First-principles data

When a slab model of the monoclinic HfO₂ (1̄01) surface (P21/c, free-standing, 8 cation layers) (bare surfaces) is calculated with r2SCAN+rVV10 (remark: not checked against measurements), the effective coordination number in cation layer 1 (counted from the surface, mean of both faces) is 5.0, the effective coordination number in cation layer 2 (counted from the surface, mean of both faces) is 6.8, the effective coordination number in cation layer 3 (counted from the surface, mean of both faces) is 6.7 and the effective coordination number in cation layer 4 (counted from the surface, mean of both faces) is 6.8.